| Compound | Space group | Case | Functional | Remark | Result |
|---|---|---|---|---|---|
| tetragonal Al₅Rh₄Ru(1 1 0) | P4/mmm, no. 123 | 8.4-Å-thick slab | DFT (r2SCAN) | - | average nearest-neighbor distance 2.531 Å; height difference between the highest and lowest nuclei in the film 6.391 Å; min. internuclear distance 2.485 Å |
| cubic In₃Mg₄Pt₄Zn | P4̄3m, no. 215 | - | HISS | - | theoretical Eg 0.00 eV |
| CaAuZn3 | C2/c | Cd substituting for Au, 1 in 6 | DFT (PBEsol) | - | average DOS within approximately ±0.4 eV of the Fermi level 0.440 states/eV per atom |
| rhombohedral AlCTi₂(112̄0) | R3m, no. 160 | 9.1-Å-thick slab | r2SCAN+D3(BJ)-ATM | - | average DOS within approximately ±0.2 eV of the Fermi level 0.691 states/eV per atom |
| tetragonal Al₂Mo₃TaW₂ | I4mm, no. 107 | - | OFR2 | - | average volume per atom 15.7 Å³ per atom |
| L12 Ni₃Si | - | vanadium on the Ni site, 1-in-24 replacement | hybrid DFT (HSE06) | doubtful: it includes the strain energy of another functional's geometry | energy of substitution -1.21 eV |
| tetragonal CoZnZr₂ | P4/mmm, no. 123 | neutral V_Co, 32-atom supercell, referenced to the pure elements | PET-OMat-S (machine-learned potential) | - | formation energy 1.42 eV |
| monoclinic Pb₃SeSn₃Te₅(1 1 0) | P2/m, no. 10 | 11.6-Å-thick slab | mBEEF | doubtful: it includes the strain energy of another functional's geometry | surface energy σ 0.27 J m⁻² |
| rhombohedral Ge₁₁Sn | R3, no. 146 | In_Sn, 1-in-4 replacement | BEEF-vdW | - | average DOS within approximately ±0.4 eV of the Fermi level 0.104 states/eV per atom |
| tetragonal FeIn₃Pt₁₂ | P4/mmm, no. 123 | neutral V_Pt (site 3 of 5), 32-atom simulation cell | PBEsol+DMFT | - | largest long-lived d-shell local moment in the paramagnetic state 3.046 Bohr magnetons; max. instantaneous d moment 3.173 Bohr magnetons |
| Pt5Pd2Zn | Pbam | Ag substituting for Pd, 1 in 8 | vdW-DF3-opt1 | - | average DOS within approximately ±0.4 eV of the Fermi level 1.077 states/eV per atom |
| tetragonal Mn₅Ta₄Ti | P4/mmm, no. 123 | - | DFT (PBEsol) | without LO-TO splitting | highest phonon wavenumber at q = 0 (without LO–TO splitting) 330 cm-1 |
| orthorhombic BeSiN2 | Pna21 | W substituting for Si, 1 in 16 | hybrid DFT (HSE06) | - | cell parameter a 5.005 Å; cell parameter along the b axis 5.765 Å; lattice parameter c 4.663 Å; ⟨dNN⟩ (dopant site, 4-fold coordination) 1.964 Å; atomic volume change ΔΩ/Ω0 1.530 % |
| Pd6SnSb2 | P-62m | (10-10) surface, 12.9 Å film | r2SCAN+SOC | - | work function Φ 4.62 eV |
| monoclinic Ge₃O₈Zr | P2, no. 3 | - | hybrid DFT (HSE06) | - | bulk modulus K 237 GPa |
| orthorhombic Ge₄NiPt₃Ti₄ | Amm2, no. 38 | neutral V_Ge (next to 1 Ni, 3 Pt and 6 Ti), 24-atom simulation cell | DFT (r2SCAN) | doubtful | total magnetic moment per cell 0.281 Bohr magnetons; highest spin moment of any atom 0.079 Bohr magnetons |
| tetragonal AgLa₂PdSb₄ | P4̄m2, no. 115 | Au_Pd, 1-in-4 replacement | LAK | doubtful: it includes the strain energy of another functional's geometry | energy of substitution 0.24 eV |
| monoclinic HfO₁₄Pb₂Zr₅ | Pm, no. 6 | - | DFT (r2SCAN) | - | ρ_calc 6.503 g/cm^3; average nearest-neighbor distance 2.047 Å; cell parameter a 7.051 Å; cell parameter along the b axis 4.000 Å; lattice parameter c 11.63 Å; lattice parameter β (conventional cell) 97.74 ° |
| ScAuAl | P-62c | neutral Al vacancy, 36-atom cell | DFT (PBEsol) | - | average displacement of first-nearest-neighbor atoms away from the defect site -0.019 Å; largest host-atom relaxation distance 0.122 Å |
| tetragonal CaGa₄V₂(1 0 1) | I4/mmm, no. 139 | 8.1-Å-thick slab | hybrid DFT (HSE06) | - | theoretical Eg 0.00 eV |
| triclinic Ge₄Sn₃ | P1̄, no. 2 | neutral Snᵢ, Ge-rich limit, 28-atom supercell | DFT (r2SCAN) | - | formation energy 2.77 eV |
| orthorhombic La₅Si₂Te | Fmmm, no. 69 | neutral V_La (3-fold site), 32-atom simulation cell | HISS+SOC | - | average DOS within approximately ±0.4 eV of the Fermi level 0.808 states/eV per atom |
| Mn5NiCo4 | P4/mmm | - | PET-OMat-S (machine-learned potential) | - | average volume per atom 11.8 Å³ per atom |
| rhombohedral AgAl₆ | R3̄m, no. 166 | neutral Ag_Al (site 1 of 3), 28-atom simulation cell | DFT (r2SCAN) | - | average displacement of first-nearest-neighbor atoms away from the defect site 0.011 Å; largest host-atom relaxation distance 0.025 Å |
| rhombohedral GeS₄Sb₂ | R3m, no. 160 | (0001) biaxial strain, ε∥ = -0.8% | rev-vdW-DF2 | - | theoretical energy of the lowest unoccupied state relative to the highest occupied state 0.182 eV |
| Ca5Au4Ge | P4/mmm | (110) surface, 10.0 Å film | HISS | - | theoretical Eg 0.00 eV |
| orthorhombic Cu₂HgS₂Se₂Si | Fmm2, no. 42 | - | DFT (PBEsol) | - | me* 0.10 m₀ |
| rhombohedral F₆NiPd(112̄0) | R3̄, no. 148 | 4.9-Å-thick slab | hybrid DFT (HSE06) | - | net magnetization 0.25 μB per atom |
| ZrAuIn | P63/mmc | neutral Zr-on-Au antisite, 36-atom cell, from the pure elements | r2SCAN+SOC | - | formation energy 1.80 eV |
| rhombohedral AlCaGaIr(112̄0) | R3m, no. 160 | 8.5-Å-thick slab | DFT (PBEsol) | - | theoretical Eg 0.00 eV |
| cubic PPtS(1 1 0) | P2₁3, no. 198 | 8.2-Å-thick slab | DFT (PBEsol) | - | surface energy σ 0.82 J m⁻² |
| rhombohedral Al₅AsPSb₃ | R3m, no. 160 | - | TPSS | doubtful: it includes the strain energy of another functional's geometry | enthalpy of formation -0.24 eV atom⁻¹ |